InGaZnO4 (amorphous, low density, 5.24 g/cm³), Ga atom (neighbours O at 1.83, 1.83 and 1.88 Å; H at 1.59 Å; nearest metal Zn at 3.06 Å; 1.59 Å from the defect) at an O vacancy holding two H (charge 0; as two H on metals; the missing O was bonded to 2 Ga and 2 Zn; nearest metals Ga at 1.8 Å, Zn at 2.1 Å, Ga at 2.7 Å, Zn at 2.7 Å and Zn at 3.6 Å)
functional: HSE06 on r2SCAN geometries
remark: such values missed their lab check; a learned potential made the glass; includes a lasting rearrangement of the glass
⁷¹Ga quadrupole coupling constant (C_Q): 17.7 MHz
η_Q: 0.83